* bare copper(111), reaction Hf(OtBu)4 → C16H35HfO4* + H* (by C-H scission; Hf(OtBu)4 = tetrakis(tert-butoxo)hafnium) at a full inhibitor layer of acetylacetone (enol) (bound by Hacac → C5H7O2* + ½ H2; 2.7 per nm²), less one molecule per cell,, 1.48 nm² cell: rev-vdW-DF2//r2SCAN+rVV10 (remark: not checked against measurements; the inhibitors move aside, over an unknown barrier) transition-state energy (relative to the separated reactants) 0.73 eV, activation barrier (from the adsorbed state) 1.63 eV, shift of the transition-state energy by the inhibitor (inhibited less uninhibited surface, each at its best site) 0.27 eV, reaction energy (from the separated reactants to the adsorbed products) 0.14 eV
* transition state of the gas-phase reaction CoCp2 + Si(NH2)4 → Co(NHSi(NH2)3)Cp + CpH, doublet path; second reactant: a molecular model of an amino group; surface modeled: silicon nitride: ωB97X-D3(BJ) (remark: another of the model's groups binds in the highest saddle, which may lie too low) net spin population on the first reactant's atoms 1.00
* the fcc Ir(111) / CsCl-type RhAl(110) junction, listed from the bottom up, matched at 15:8 surface cells, strained by up to 1.6%, close-packed rows parallel: PBEsol + Landauer transport (remark: the same calculation in r2SCAN missed its lab check on sharp joins of pure metals; an idealized interface) specific resistance 2.31 fΩ m², mean electron reflection probability (incident from the lower Ir) 85.7 %, mean electron reflection probability (incident from the upper RhAl) 38.2 %, Landauer conductance per area 0.2686 ×10¹⁵ S/m²
* bare molybdenum(110), reaction MoOCl4 → MoCl4* + O*, 1.12 nm² cell: r2SCAN+rVV10 (remark: not checked against measurements) reaction energy (from the separated reactants to the adsorbed products, with the surface annealed) -8.04 eV
* organosilicate glass (SiCOH) with one methyl group to three Si (modelled as Si30C10O55H30), reaction Si-CH3 + NH3 → Si-NH2 + CH4 of one molecule with one Si-CH3 bond, at one 1.83 Å bond picked for a low transition state, with the attacked Si bonded to 3 O and 1 C, and the leaving C to 3 H and 1 Si at angles of 110°, 111° and 112° to the bond, before the molecule comes: r2SCAN+rVV10 (remark: the glass is a bond-switching model) Bader charge of the attacked Si 3.15 e, Bader charge of the leaving C -0.73 e
* gas-phase reaction Mg(NHMe)2 → Mg(NHMe) + NHMe: a collision-limit estimate on r2SCAN-D4//PBE0-D3(BJ) (remark: not checked against measurements) log10 of an upper bound on the high-pressure rate constant in s⁻¹ (200 °C) -12.2, log10 of an upper bound on the high-pressure rate constant in s⁻¹ (300 °C) -6.8, log10 of an upper bound on the high-pressure rate constant in s⁻¹ (400 °C) -3.0
* alpha-quartz SiO2 [P3221], B on Si's site, charge -1, C2 symmetry, local vibrational mode: the 2nd highest of 2, in a phonon gap: r2SCAN meta-GGA (remark: may lie within the host's longitudinal optical band) share of the mode's kinetic energy (on the defect's B) 0.66, share of the mode's kinetic energy (on an O 1.47 Å from the defect's B, the higher in share of 2 such) 0.04, share of the mode's kinetic energy (on an O 1.47 Å from the defect's B, the lower in share of 2 such) 0.04, share of the mode's kinetic energy (on a nearby Si, the higher in share of 2 such) 0.03, share of the mode's kinetic energy (on a nearby Si, the lower in share of 2 such) 0.03, share of the mode's kinetic energy (on an O 1.48 Å from the defect's B, the higher in share of 2 such) 0.02
* wurtzite Al0.75Sc0.25N containing 4.17 at.% indium relative to total cations, stress-free, one quasi-random Al34Sc12In2N48 cell, uniform polarization reversal through the layered hexagonal structure: DFT (PBEsol) (remark: not checked against measurements) switching barrier 108.9 meV per formula unit, energy of the reversed state relative to the start, with the dopants left in place 6.1 meV per formula unit, spontaneous polarization (half the charge switched along c) 116.4 μC/cm²
* gaseous AlEtCl2, name: dichloro(ethyl)aluminium: ωB97X-D3(BJ) Al-C distance (center to ligand) 1.935 Å, Al-Cl distance (center to ligand) 2.088 Å, smallest C-Al-Cl angle 121 degrees, largest C-Al-Cl angle 122 degrees, Cl-Al-Cl angle 117 degrees
* amorphous In-Ga-Zn oxide (In:Ga:Zn = 1:2:1), In atom (bonded to 5 O; 3.67 Å from the defect) at interstitial H (charge -1; as H on metal; nearest metals Ga at 1.6 Å, Ga at 2.4 Å, Ga at 2.7 Å, Ga at 2.8 Å and Zn at 3.4 Å): HSE06 on r2SCAN geometries (remark: such values missed their lab check, which had only other elements; a learned potential made the glass; usually not the lowest form at this charge) quadrupole coupling C_Q of ¹¹⁵In 91 MHz
* non-crystalline In-Zn oxide of metal composition In:Zn = 1:2, Zn atom (bonded to 4 O; 2.83 Å from the defect) at interstitial H (charge -1; as H on metal; nearest metals Zn at 1.5 Å, In at 2.2 Å, Zn at 2.5 Å, In at 2.6 Å and Zn at 2.8 Å): HSE06 on r2SCAN geometries (remark: such values missed their lab check; a learned potential made the glass; usually not the lowest form at this charge; includes a lasting rearrangement of the glass) quadrupole coupling C_Q of ⁶⁷Zn 19.2 MHz
* pair of neutral Cr and Pd atoms in vacuum, lowest electronic state found, relative to the separate atoms: scalar-relativistic PBE0 (remark: not checked against measurements) interaction energy (1.2 Å apart) 43.99 eV, interaction energy (1.3 Å apart) 27.29 eV, interaction energy (1.4 Å apart) 17.21 eV, interaction energy (1.5 Å apart) 10.40 eV, interaction energy (1.6 Å apart) 5.873 eV, interaction energy (1.8 Å apart) 1.246 eV
* first transition state in the aqueous cleavage of the Si-O bond of Si(NHSiH3)(OSiH3)(OH)-OSiH3 (a cluster model of silicon oxynitride) by acid hydrolysis with H3O⁺, 3 further explicit waters, etchant at 1 mol/L, associative path; at this point: Si-O forms: ωB97M-V/SMD//B3LYP-D4 Si-O Wiberg bond order (bond to the leaving group) 0.76, intrinsic atomic orbital charge on the central Si 1.89 e, intrinsic atomic orbital charge on the leaving O -1.00 e, Si-O Wiberg bond order (forming bond) 0.20
* non-crystalline Ga-Zn oxide of metal composition Ga:Zn = 1:2, Ga atom (neighbours O at 1.92, 1.93, 1.96 and 1.99 Å; H at 1.62 Å; nearest metal Zn at 2.97 Å; 1.62 Å from the defect) at an O vacancy holding two H (charge 0; as two H on metals; the missing O was bonded to 1 Ga and 3 Zn; nearest metals Zn at 1.6 Å, Ga at 1.9 Å, Zn at 1.9 Å, Zn at 3.0 Å and Zn at 3.2 Å): r2SCAN meta-GGA (remark: not checked against measurements; a learned potential made the glass; with the core hole its sign may differ) initial-state Ga 1s binding-energy shift (relative to its element's mean in the defect-free film) -0.05 eV, initial-state Ga 1s binding-energy shift (relative to the same atom without the defect) -0.20 eV
* PtAl2 [No. 225], 0.2 at.% excess Pt: r2SCAN + transition-state theory with r2SCAN vibrations (remark: this method missed its lab check on diffusion in compounds; a lower path may exist) Arrhenius activation energy at 300 °C of the net-transport (not tracer) diffusivity of whole formula units 2.58 eV, log10 of the net-transport (not tracer) diffusivity of whole formula units in cm²/s at 100 °C -37.6, log10 of the net-transport (not tracer) diffusivity of whole formula units in cm²/s at 300 °C -25.4, log10 of the net-transport (not tracer) diffusivity of whole formula units in cm²/s at 400 °C -22.1, prefactor of the net-transport (not tracer) diffusivity of whole formula units 0.002 cm²/s, activation volume of the net-transport (not tracer) diffusivity of whole formula units 0.42 atomic volumes
* PH3 on aminated monoclinic-phase HfO2(001), 3.8 μ₂-NH2 and 3.8 μ₂-OH per nm², coverage 0.95 per nm², intact: r2SCAN+rVV10 (remark: the surface is metastable, as it has a lower form) deformation energy of the surface 0.11 eV, deformation energy of the adsorbate 0.02 eV, interaction energy of the deformed adsorbate and surface -0.64 eV, nonlocal dispersion term of the adsorption energy -0.22 eV, zero-point energy change on adsorption 0.07 eV, highest harmonic wavenumber of the adsorbate 2433 cm-1
* polar Pca2₁ Hf0.5Zr0.5O2 with cation-site fractions of 6.25% Al and 3.12% W, stress-free, one quasi-random Zr15Hf14Al2WO64 cell: r2SCAN+rVV10 mean static permittivity (at fixed strain) 24.5, static permittivity along the long axis a (at fixed strain) 19.8, static permittivity along b (at fixed strain) 26.6, static permittivity along the polar axis c (at fixed strain) 27.0
* SnO2 (P42/mnm) doped on the Sn site at an atomic ratio Ta/(Ta+Sn) of 4.17% (1.1×10²¹ cm⁻³), periodic array of neutral dopants, at the undoped r2SCAN lattice, no spin-orbit coupling: TASK on r2SCAN geometries (remark: the same calculation in HSE06 missed its lab check) rise of the absorption edge (undoped host with as many electrons in rigid bands) 1.405 eV, optical effective mass (undoped host with as many electrons in rigid bands) 0.414 m_e, unscreened plasma energy (undoped host with as many electrons in rigid bands) 1.96 eV
* wet-chemical scission of the hafnium silicate model compound Si(OH)3–OHf(OH)3 at its Si–O linkage by F⁻ in aqueous medium, 3 further explicit waters, etchant at 1 mol/L, associative path: r2SCAN-D4/SMD//B3LYP-D4 (remark: this method missed its lab check; the metal has fewer neighbors than in many solids, so may react far more easily than its film; the metal may hold too few waters; forms with a further bridge, which can be much lower, were left out) Gibbs energy barrier at 25 °C (largest rise from the reactants or any minimum reached first) 67.0 kJ/mol, log10 of the Eyring rate per bond in s⁻¹ (25 °C, 1 mol/L of etchant) 1.0
* (100) facet of HfF4, reaction Hf* + 4 F* + 4 C2H6(g) → Hf vacancy + Hf(C2H5)4(g) + 4 HF(g) at a top Hf atom (originally bonded to 6 F), 1.52 nm² cell: ωB97M-V//r2SCAN+rVV10 (remark: r2SCAN+rVV10 missed its lab check on which materials etch) overall reaction energy per atom removed 13.63 eV
* MgNiGe [No. 62], r2SCAN structure, axes b < a < c: r2SCAN + SOC ballistic conductance per area (across the (001) plane) 0.492 ×10¹⁵ S/m², ballistic conductance per area (across the (100) plane) 0.405 ×10¹⁵ S/m², ballistic conductance per area (across the (010) plane) 0.652 ×10¹⁵ S/m², ballistic conductance per area (across the (110) plane) 0.596 ×10¹⁵ S/m², ballistic conductance per area (across the (101) plane) 0.470 ×10¹⁵ S/m², ballistic conductance per area (across the (011) plane) 0.634 ×10¹⁵ S/m²
* amorphous InGaZnO4 (cooled at 3 K/ps), O atom (bonded to 1 In, 1 Ga and 2 Zn; 3.06 Å from the defect) at interstitial H (charge +1; as a hydroxyl; nearest metals In at 2.6 Å, Zn at 2.6 Å, In at 2.6 Å, Ga at 2.7 Å and Zn at 2.9 Å): HSE06 on r2SCAN geometries (remark: such values missed their lab check; a learned potential made the glass; includes a lasting rearrangement of the glass) quadrupole coupling C_Q of ¹⁷O 3.19 MHz
* sapphire (Al2O3), C substituting for Al, charge +3, spin 1, about C1 symmetry, nucleus: Al with 6 O at 1.83 to 1.99 Å, 1.85 Å from the atom with the most spin: PBEsol on HSE06 geometries net spin on the atom (in its Voronoi cell) -0.004 electrons
* (0001)-oriented β-Si3N4 with surface concentrations of 6.0 × 10¹⁴ NH2/cm² and 6.0 × 10¹⁴ NH/cm², N atom (in C6H23HfN6Ti; bonded to H, Ti and Hf; donating an H bond to N) of the adsorbed product of the step Hf-N-H* + Ti(NMe2)4 → Hf-N-Ti(NMe2)3* + HNMe2 (earlier: HfCl4 binds at N-H and loses Cl as HCl, then NH3 replaces the grafted group's Cl with NH2, releasing HCl (three times)), coverage 0.67 per nm²: PBEsol ΔSCF on r2SCAN+rVV10 geometries (remark: not checked against measurements; the product may have lower forms) core-level N 1s binding-energy shift (relative to N bonded to 2 C and Ti in gaseous Ti(NMe2)4) -3.49 eV
* YCuPb [P63mc], r2SCAN structure: DFT (PBEsol) mean Fermi velocity 5.65 ×10⁵ m/s
* S substituting for Mo at the coincidence interface of tetragonal MoSi2(110) with Ti-terminated TiN(111), one solute atom per 0.71 nm², matched at 4:9 surface cells, rotated by 0.1°, TiN strained by 0.9% and 0.6%: RPBE (remark: not checked against measurements; an idealized interface, with no sites tried inside the TiN) segregation energy from a substitutional site in bulk MoSi2 (negative if bound) (most stable site) -3.12 eV
* Si3Ge:In (P-4m2, [In] = 1.9×10²⁰ cm⁻³, 1.56% of Ge sites), ordered alloy, periodic array of neutral dopants, at the undoped r2SCAN lattice, no spin-orbit coupling: TASK on r2SCAN geometries (remark: not checked against measurements; the mass is rough, as the band is strongly mixed) band velocity relative to the undoped band's (corrected for the array's band folding, at the Fermi surface) 0.94
* gas-phase reaction SiMe3Cl + H2O → SiMe3(OH) + HCl: transition-state theory on r2SCAN-D4//PBE0-D3(BJ) (remark: not checked against measurements; the barrier from the reactants' complex may be much higher) log10 of the rate per molecule in s⁻¹ under 100 Pa of the co-reactant (200 °C) -8.4, log10 of the rate per molecule in s⁻¹ under 100 Pa of the co-reactant (300 °C) -6.5, log10 of the rate per molecule in s⁻¹ under 100 Pa of the co-reactant (400 °C) -5.1
* one excess Cu atom in hydrogenated a-SiCN at 39 at.% H, charge 0, mean over cells: HSE06 on r2SCAN geometries (remark: not checked against measurements; the glass is a bond-switching model) barrier to migrate 10 Å from its lowest site 1.36 eV
* Ag on W's site in amorphous WN, mean over sites: r2SCAN meta-GGA (remark: a learned potential made the glass) Bader charge of Ag 0.33 e, Bader volume of Ag 15.2 Å³, magnetic moment of Ag 0.0 μB, distance from Ag to its nearest atom 2.21 Å
* interstitial B at the Σ3 (112)[1-10] symmetric tilt grain boundary in CsCl-type NiAl, 1.24 solute atoms per nm²: RPBE (remark: not checked against measurements) segregation energy from the same sort of site in bulk NiAl (negative if bound) (most stable site) -1.60 eV
* amorphous In-Zn oxide (In:Zn = 1:1), Zn atom (bonded to 4 O; 3.70 Å from the defect) at interstitial H (charge +1; as a hydroxyl; nearest metals Zn at 2.5 Å, Zn at 2.6 Å, Zn at 2.6 Å, Zn at 2.7 Å and Zn at 2.7 Å): r2SCAN meta-GGA (remark: such values missed their lab check; a learned potential made the glass; the structure isn't a minimum in HSE06; includes a lasting rearrangement of the glass) quadrupole coupling C_Q of ⁶⁷Zn -31.6 MHz, field-gradient asymmetry η 0.48